Computed values

Y3ScAg2 (space group P4/mmm), (101) surface, 13.6 Å film
functional: r²SCAN+D3(BJ)-ATM
electron work function: 3.43 eV

NbRu3Ta2 (space group P4/mmm), (110) slab, 4.3 Å thick film
functional: r2SCAN meta-GGA
electron work function: 4.44 eV

Zr2Rh2Ag (space group P4/mbm), (100) surface, 11.2 Å film
functional: r2SCAN meta-GGA
electron work function: 3.79 eV

AlCu2Hf (space group P63/mmc), (10-10) slab, 3.6 Å thick film
functional: HSE06 hybrid DFT
electron work function: 3.56 eV

Mo4NbRu2Ti (space group R-3m), (11-20) slab, 6.6 Å thick film
functional: r2SCAN meta-GGA
electron work function: 4.59 eV

AuMgZn2 (space group I4/mmm), (100) slab, 8.1 Å thick film
functional: HSE06 hybrid DFT
electron work function: 4.00 eV

La2Mg5Y (space group I4/mmm), (110) slab, 10.3 Å thick film
functional: HSE06 hybrid DFT
electron work function: 3.41 eV

IrPd5 (space group P-6m2), (11-20) slab, 8.2 Å thick film
functional: DFT-LDA
electron work function: 5.15 eV

Ni2VZn (space group P4/mmm), (110) slab, 7.2 Å thick film
functional: DFT-LDA
electron work function: 4.85 eV

TaNb2WC4 (space group R3m), (11-20) surface, 6.3 Å film
functional: DFT (PBEsol)
electron work function: 4.23 eV

Ba3LaMg4 (space group P4/mmm), (110) slab, 8.8 Å thick film
functional: r²SCAN+D3(BJ)-ATM
electron work function: 2.68 eV

YSc2Cu, (110) film, about 8 Å thick (on the ordered crystal's own axes)
functional: optB88-vdW
electron work function: 2.57 eV

InGaPSb (space group Pmm2), (100) surface, 6.3 Å film
functional: DFT (PBEsol)
remark: doubtful
electron work function: 4.60 eV

Ge2Mg3 (space group P43212), (101) slab, 9.9 Å thick film
functional: rMS-RPBEl
electron work function: 3.72 eV

HfCoAs (space group Pnma), (100) surface, 9.6 Å film
functional: HSE06 hybrid DFT
electron work function: 4.46 eV

Ir2RhSc4 (space group R-3m), (10-11) slab, 7.6 Å thick film
functional: v2-sregTM
electron work function: 3.10 eV

Cu4Pd (space group C2/m), (010) slab, 7.3 Å thick film
functional: mBEEF
electron work function: 4.56 eV

C5Ti6, (110) thin film, thickness ~9 Å, Hf replacing the outermost Ti atoms
functional: DFT (PBEsol)
electron work function: 2.60 eV

Au3CuIn, (100) thin film, film thickness ~8 Å, plane indexed on the ordered lattice, Ag replacing the outermost In atoms
functional: DFT (PBEsol)
electron work function: 4.89 eV

Nb5Ti (space group Cmmm), (100) slab, 9.2 Å thick film
functional: r2SCAN meta-GGA
electron work function: 4.59 eV

CaCo2Sn2 (space group I4/mmm), (101) slab, 3.9 Å thick film
functional: DFT (PBEsol)
electron work function: 4.39 eV

BaPd4Ge4 (space group I4/m), (101) surface, 8.3 Å film
functional: r2SCAN meta-GGA
electron work function: 3.05 eV

ScCuIn (space group P63/mmc), (11-20) surface, 6.7 Å film
functional: HISS
electron work function: 4.39 eV

Pd5Ag (space group P4/mmm), (110) surface, 11.7 Å film
functional: HSE06 hybrid DFT
electron work function: 5.00 eV

Ir2NiO6 (space group P42/mnm), (001) slab, 18.5 Å thick film
functional: r2SCAN meta-GGA
remark: doubtful
electron work function: 5.70 eV

AgMgSn (space group I4/mmm), (110) slab, 9.0 Å thick film
functional: N12
electron work function: 3.66 eV

LaNi4Sn2Y (space group P-6m2), (11-20) slab, 8.7 Å thick film
functional: r2SCAN meta-GGA
electron work function: 3.84 eV

Mo3Nb2Ta (space group Pmma), (001) slab, 9.6 Å thick film
functional: DFT-LDA
electron work function: 3.58 eV

ScZr2Ni2 (space group P4/mbm), (100) surface, 10.9 Å film
functional: r2SCAN meta-GGA
electron work function: 3.87 eV

AgCaLaMg (space group P4mm), (110) slab, 8.0 Å thick film
functional: mBEEF
electron work function: 3.10 eV

CoNi3Pt2 (space group P3m1), (11-20) slab, 3.9 Å thick film
functional: DFT (PBEsol)
electron work function: 4.95 eV

Al7Zn2 (space group P-31m), (10-10) slab, 16.9 Å thick film
functional: HSE06 hybrid DFT
electron work function: 4.04 eV